Compound & Space group & Functional & Result & measured \\
\hline
Rb2Te3 & Immm & DFT-HSE06 & calculated energy gap 1.2 eV & - \\
lithium nitrate & R$\bar{3}$c, No. 167 & DFT-HSE06 & calculated minimum vertical gap between the valence and conduction bands 5.58 eV & - \\
Co1 Ni1 Re2 Si2 & Cmcm, No. 63 & DFT-r2SCAN & cell volume per atom 12 Å³/atom & - \\
Cl4 Gd2 Os1 Sc2 & Cc, No. 9 & DFT-r2SCAN & calculated energy gap 0.7 eV & - \\
YCo2B6 & Cmmm & DFT-r2SCAN & magnetization M 0.1 μB per atom & - \\
Cs2 I6 Mo1 & Amm2, No. 38 & r2SCAN+rVV10 & max. atomic moment 2.22 μB; saturation magnetization 0.00 T & - \\
Hg1 Na1 Sb1 & P6$_{3}$/mmc, No. 194 & HSEsol & magnetization M 0.0 μB per atom & - \\
BaVO3 & Pm-3m & DFT-r2SCAN & max. atomic moment 0.87 μB; saturation magnetization 0.19 T; abs(P(E$_{F}$)) 100 %; magnetic energy difference ΔE = E$_{other}$ − E$_{FM}$ (lowest-energy other order) 13 meV per magnetic atom & - \\
Bi4 S2 Te1 & R3m, No. 160 & DFT-r2SCAN & formation energy -0.2 eV per atom & - \\
Fe2 Na1 O3 & P$\bar{1}$, No. 2 & DFT-r2SCAN & theoretical density 4.91 g/cm³; E$_{compound}$ − E$_{competing}$ phases 61 meV atom⁻¹; E$_{coh}$ 4.77 eV per atom & - \\
Mn1 O3 Tl1 & Pnma, No. 62 & r2SCAN+U & theoretical density 8.95 g/cm³; E$_{compound}$ − E$_{competing}$ phases 46 meV atom⁻¹; DOS(E$_{F}$) 0.13 per eV per atom & - \\
cinnabar-type mercuric selenide & P3$_{2}$21, No. 154 & r2SCAN+rVV10 & formation energy -0.3 eV per atom & HgSe (α, F-43m): formation enthalpy = -58 kJ/mol, or -0.301 eV/atom (298 K, average of high-temperature measurements, third law vapour pressure) \\
ScTa4C5 & I4/m & DFT-PBE & formation energy -0.7 eV per atom & - \\
AgAu3O4 & P-1 & vdW-DF3-opt2 & formation energy -0.2 eV per atom & - \\
tin(II) selenide & P6$_{3}$mc, No. 186 & DFT-HSE06 & calculated energy gap 0.0 eV & SnSe (B29, Pnma): band gap = 0.88 eV \\
Hf3 Ni4 Sb4 & P$\bar{4}$3m, No. 215 & DFT-r2SCAN & formation energy -0.6 eV per atom & - \\
Ba1 O6 Pb1 Ti2 & P4mm, No. 99 & DFT-r2SCAN & theoretical density 6.85 g/cm³; E$_{compound}$ − E$_{competing}$ phases 6 meV atom⁻¹; E$_{coh}$ 6.10 eV per atom & - \\
Er2 Pt2 Sn1 & P4/mbm, No. 127 & DFT-PBE & formation energy -1.1 eV per atom & - \\
K2CuAuBr6 & P21 & DFT-HSE06 & calculated energy gap 0.9 eV & - \\
C1 F2 Y2 & P$\bar{3}$m1, No. 164 & DFT-HSE06 & calculated energy gap 1.9 eV & - \\
Ba4Pt2Sn & I-42d & DFT-r2SCAN & formation energy -0.7 eV per atom & - \\
Mn2Be12C7 & R-3 & DFT-r2SCAN & theoretical density 3.15 g/cm³; E$_{compound}$ − E$_{competing}$ phases 191 meV atom⁻¹; E$_{coh}$ 5.08 eV per atom & - \\
Hg1 O6 Sr2 W1 & I4/m, No. 87 & r2SCAN+rVV10 & magnetization M 0.0 μB per atom & - \\
Ag3 F7 Ni2 & I4/mmm, No. 139 & r2SCAN+U & magnetization M 0.0 μB per atom & - \\